r2SCAN meta-GGA gives a neutral Mo vacancy (site 4 of 5) in WMo8Pt3 [P2/m] (24-atom cell, from the pure elements) a defect formation energy of 2.51 eV.
DFT (PBEsol) predicts that a neutral Co vacancy in NbCo2Pt [P4/mmm] (32-atom cell, from the pure elements) has a defect formation energy of 1.85 eV.